First-principles data

Compound & Space group & Case & Method & Remark & Result \\
\hline
Si$_{3}$C(001) & Cmcm & t$_{film}$ = 6.6 Å & r2SCAN meta-GGA & - & mean distance to the nearest neighbour 1.845 Å; distance between the film's outermost nuclei 4.970 Å; shortest distance between two atoms 1.783 Å \\
TiSe & P$\bar{6}$m2 & I dopant on a Se site, 1 out of 18 & r2SCAN meta-GGA & - & lattice constant a 3.437 Å; lattice constant c 3.393 Å; mean distance from the doped site to its 6 nearest neighbours 2.713 Å; change in volume per atom 1.516 % \\
MgCu$_{6}$O$_{8}$ & Fm$\bar{3}$m & neutral Mg antisite on the Cu site, pure-element reservoirs, 30-atom supercell & PET-OMAD-S (machine-learned potential) & - & defect formation energy -3.08 eV \\
CaMgInZn$_{4}$ & I$\bar{4}$m2 & - & PET-MAD-S 1.6 (machine-learned potential) & - & volume 19.2 Å³ per atom \\
ScBiO$_{3}$ & P$\bar{1}$ & - & GGA-PBEsol & - & onset of strong absorption (10 per μm) 2.872 eV; reflectance at 589 nm 21.21 %; refractive index at 589 nm 2.708; extinction coefficient at 589 nm 0.000; refractive index at 193 nm 2.098; extinction coefficient at 193 nm 1.890 \\
Cr$_{4}$AgZnTe$_{2}$Se$_{6}$ & R3m & - & r2SCAN meta-GGA & - & net moment 0.81 μB per atom \\
RbTl$_{3}$Ta$_{2}$S$_{2}$Br$_{10}$ & Pmm2 & - & PET-MAD-S 1.6 (machine-learned potential) & doubtful: the cell and its end members may not have kept one structure & energy of mixing from Tl2TaSBr5 and Rb2TaSBr5 in the I4mm structure -1.643 meV/atom \\
Ca4Sc4AlZn15 & R3m & - & r2SCAN meta-GGA & - & lattice constant a 10.68 Å; lattice constant c 13.09 Å \\
Ir2Ni12CuAg & Cmmm & - & GGA-PBEsol & - & volume 11.4 Å³ per atom \\
ScIn2AlN4 & Amm2 & Mg substituting for Sc, 1 in 4 & r2SCAN+D3(BJ) & - & calculated widest gap near the Fermi level 1.540 eV; calculated gap between filled and empty levels 0.000 eV \\
Ti$_{3}$VN$_{4}$ & Pm$\bar{3}$m & - & SevenNet-l3i5 (machine-learned potential) & - & shear modulus (Hill average) 114.8 GPa; Young's modulus (Hill average) 301.9 GPa; highest zone-centre vibration of the computed cell 485.0 cm⁻¹; energy of mixing from TiN and VN in the Fm-3m structure 40.12 meV/atom; Poisson's ratio (Hill average) 0.315; longitudinal speed of sound in a polycrystal 8.794 km/s \\
Nb$_{6}$Mo$_{5}$Co(001) & Immm & t$_{film}$ = 20.2 Å & r2SCAN meta-GGA & - & mean distance to the nearest neighbour 2.719 Å; distance between the film's outermost nuclei 18.02 Å; shortest distance between two atoms 2.659 Å \\
CsZnAs & C2/m & - & HSE06 hybrid DFT & - & mean electron mass 0.22 electron masses \\
HfGa2-type TiAl$_{2}$ & - & Ag dopant on a Ti site, 1 out of 8 & MS-PBEl & - & density of states within about 0.4 eV of the Fermi level 0.430 states/eV per atom \\
Ta$_{2}$Ru$_{3}$Al & P4/mmm & - & PET-MAD-S 1.6 (machine-learned potential) & - & energy of formation -0.61 eV per atom \\
MgPd$_{7}$As$_{2}$Te$_{2}$ & I4/mmm & Se dopant on a Te site, 1 out of 4 & optB88-vdW & - & density of states within about 0.4 eV of the Fermi level 0.418 states/eV per atom \\